DFT results

Q: What does PBEsol ΔSCF on r2SCAN+rVV10 geometries give for a C atom (bonded to 3 C and Ru; one of 3 alike) of intact adsorbed (2,4-dimethylpentadienyl)(ethylcyclopentadienyl)ruthenium on surface-hydroxylated m-HfO2(-111) (2.3 OH_t and 2.3 OH_br per nm²) (adsorbed at a surface density of 0.76 × 10¹⁴ per cm²) (remark: not checked against measurements)?
A: The core-level C 1s binding-energy shift (relative to C bonded to 3 C and Ru in gaseous Ru(EtCp)(dmpd), 1.43, 1.43, 1.50 and 2.15 Å from its heavy neighbours) is -0.08 eV.

Task: estimate the ωB97M-V/SMD//B3LYP-D4 result for the first transition state in the aqueous cleavage of the Si-N bond of Si(OH)3-N(CH3)2 (a cluster model of SiCN) by water (helped by H3PO4) (3 further explicit waters, etchant at 1 mol/L, associative path; at this point: Si-O forms).
Answer: Si-N Wiberg bond order (bond to the leaving group) 0.49, intrinsic atomic orbital charge on the central Si 1.86 e, intrinsic atomic orbital charge on the leaving N -0.48 e and Si-O Wiberg bond order (forming bond) 0.23

Q: What does transition-state theory on rev-vdW-DF2//r2SCAN+rVV10 give for the reaction Ru(chd)(CO)3 → Ru(chd)(CO)2* + CO (Ru(chd)(CO)3 = tricarbonyl(1,3-cyclohexadiene)ruthenium) at a full inhibitor layer of trimethoxy(propyl)silane (bound by Si(nPr)(OMe)3 + H* → SiC5H13O2* + CH4O; 2.8 per nm²) on a-SiO2 (4.1 OH/nm²) (10 Pa gas pressure, 1.45 nm² cell) (remark: not checked against measurements; from a constrained structure, not a true saddle; one patch of a glass that a learned potential made; the slab has a lower form; with estimated vibrations)?
A: The log10 of the rate constant of the reaction from the adsorbed state in s⁻¹ (250 °C) is -28.4.

Task: estimate the r2SCAN+rVV10 result for Y-doped, O-deficient tetragonal Hf0.5Zr0.5O2 (P42/nmc) with Y on 6.25% of cation sites and compensating vacancies on 1.56% of O sites (epitaxially strained to the (001) plane of the polar phase at -3% biaxial strain, in its own lowest-energy orientation, single Hf15Zr15Y2O63 SQS) (remark: not checked against measurements).
Answer: shortest edge of the pseudocubic cell 4.903 Å, middle edge of the pseudocubic cell 5.104 Å and longest edge of the pseudocubic cell 5.220 Å

Q: What does RPBE give for N trapped at a vacancy in Fe [Im-3m] (ferromagnetic, N next to 5 Fe)?
A: The Bader charge of N is -1.10 e, the Bader volume of N is 9.2 Å³, the magnetic moment of N is 0.13 μB and the change in total magnetic moment from the perfect crystal is -1.4 μB.

Task: estimate the r2SCAN-D4//ωB97X-D3(BJ) result for the gas-phase silylation Mo(CH2CHCH2)Cp(CO)2 + Si2H6 → Mo(SiH3)Cp(CO)2 + SiH3CH2CHCH2 (remark: not checked against measurements).
Answer: activation enthalpy at 298 K (from separated reactants, singlet path) 185.1 kJ/mol

Q: What does PBEsol give for the In impurity on the (0001) surface of ruthenium (Ru) [#194] (unreconstructed stepped (01-19) slab, B-type steps (close-packed, triangular microfacet) alternating with A-type, terraces 10.5 Å wide on average, In impurity on an outermost-layer Ru site at the centre of the terrace, 8.1 Å of step per impurity)?
A: The height above the unrelaxed terrace is 0.45 Å and the shortest In-Ru distance is 2.81 Å.

Task: estimate the r2SCAN result for glide on (111) with slip vector 1/2[1-10] in boron nitride (BN) [#216] (shuffle set, free-hole concentration of 10×10²⁰ cm⁻³).
Answer: slip vector length 2.552 Å